Simulation summary

crystal & theory & result \\
\hline
Ca/GaAs(110) interface with an interlayer of 3 atomic layers of Si & PBEsol & log10 of the density of mid-gap states 13.42 per eV and cm²; work of separation 2.69 J/m² \\
iridium on a film of 2 AlP atomic layers on (110)-oriented GaP & LDA & log10 of the density of mid-gap states 13.42 per eV and cm²; work of separation 2.42 J/m²; pinning slope S 0.11 \\
Pt on 3-plane Si on GaP(110) & PBEsol & log10 of the density of mid-gap states 13.68 per eV and cm²; work of separation 2.44 J/m² \\
Zn on P-terminated 2-atomic-layer ZnS on Si(110) & PBEsol & log10 of the density of mid-gap states 13.40 per eV and cm²; work of separation 1.16 J/m² \\
Ti on 3-plane Si on GaP(110) & PBEsol & log10 of the density of mid-gap states 13.28 per eV and cm²; work of separation 3.19 J/m² \\
Au on H on 1-plane Si on GaAs(110) & PBEsol & log10 of the density of mid-gap states 13.78 per eV and cm²; work of separation 0.825 J/m² \\
Ca/GaP(110) interface with an interlayer of 1 atomic layers of Si & PBEsol & log10 of the density of mid-gap states 13.73 per eV and cm²; work of separation 2.58 J/m² \\
platinum on a film of 2 ZnS atomic layers on (110)-oriented GaP & PBEsol & log10 of the density of mid-gap states 13.34 per eV and cm²; work of separation 1.17 J/m² \\
Rh on 3-plane AlP on Ge(110) & PBEsol & log10 of the density of mid-gap states 13.43 per eV and cm²; work of separation 2.03 J/m² \\
Au/GaP(110) interface with its 2-plane Si interlayer terminated by H on the Au side & PBEsol & log10 of the density of mid-gap states 13.46 per eV and cm²; work of separation 0.796 J/m² \\
Al/Si(110) interface with an interlayer of 3 atomic layers of AlP & PBEsol & log10 of the density of mid-gap states 13.17 per eV and cm²; work of separation 2.05 J/m² \\
silver on a film of 3 MgS atomic layers on (110)-oriented GaP & PBEsol & log10 of the density of mid-gap states 12.41 per eV and cm²; work of separation 1.23 J/m² \\
La on H on 3-plane ZnS on GaP(110) & PBEsol & log10 of the density of mid-gap states 12.85 per eV and cm²; work of separation 1.32 J/m² \\
Ir on 3-plane ZnS on GaP(110) & PBEsol & log10 of the density of mid-gap states 12.49 per eV and cm²; work of separation 1.24 J/m² \\
Ag on P-terminated 2-atomic-layer ZnS on Si(110) & PBEsol & log10 of the density of mid-gap states 13.54 per eV and cm²; work of separation 1.18 J/m² \\
platinum on a film of 2 MgS atomic layers on (110)-oriented InP & PBEsol & log10 of the density of mid-gap states 13.22 per eV and cm²; work of separation 1.32 J/m²; pinning slope S 0.48 \\